First-principles data

Crystal & System & Functional & Half the trace of the in-plane stress tensor (tensile positive) [GPa] \\
\hline
tetragonal (P42/nmc) Hf0.5Zr0.5O2 with Be on 3.12% of the cation sites and compensating vacancies on 1.56% of the O sites & clamped to the polar phase's (111) plane at 0% biaxial strain, in its own lowest orientation, one quasi-random Zr16Hf15BeO63 cell & r2SCAN+rVV10 & 0.0 \\